Formula  Symmetry  Functional  Remark  E$_f$ [eV/atom]
tetragonal Ba$_2$InVO$_6$  P4/mmm, No. 123  WC  doubtful: it includes the strain energy of another functional's geometry  -2.5